Within PBEsol + Boltzmann transport, bare, step-free MnP-type PtSi(100) surface with Si as the terminating layer (as-cut d$_{12}$ = 0.96 Å, second layer (Pt), 1x1 surface unit cell) (remark: the same calculation in r2SCAN missed its lab check on pure metals) is found to have a surface diffuseness 1 − p (0 = fully specular) of 0.223, a surface-scattering contribution to the resistivity–thickness product per surface, thick-film limit, averaged over current directions of 6.72 μΩ cm nm, a one surface's contribution to (ρ − ρ$_{0}$)d in a thick film with current along [010] of 11.82 μΩ cm nm, a one surface's contribution to (ρ − ρ$_{0}$)d in a thick film with current along [001] of 1.76 μΩ cm nm, a complement of the specularity parameter, 1 - p, before structural relaxation (0 for specular scattering) of 0.312 and a resistivity increase due to surface scattering times film thickness, per surface, for thick films with specularity set to zero of 30.10 μΩ cm nm. Within B2GP-PLYP-D3(BJ)//ωB97X-D3(BJ), the gas-phase ion-pair formation e⁻ + TaH2F3 → TaH2F2⁺ + F⁻ + e⁻ (remark: not checked against measurements) is found to have a thermodynamic threshold energy at 0 K of 10.47 eV.